TASK predicts that an As vacancy near the interface of Al2O3 on As-terminated In0.5Ga0.5As(001) (3.8 Å into the In0.5Ga0.5As from interface 1, the upper As-terminated (001) face of In0.5Ga0.5As against Al2O3, at a site bonded to 2 Ga + 2 In) (remark: one site in one model; the defect moves or rebonds away from this site; includes a wider rearrangement of the stack; not converged with the cell's size; the same calculation in HSE06 missed its lab check) has a thermodynamic charge transition level ε(-1/-3) referenced to the In0.5Ga0.5As valence band maximum of 0.28 eV.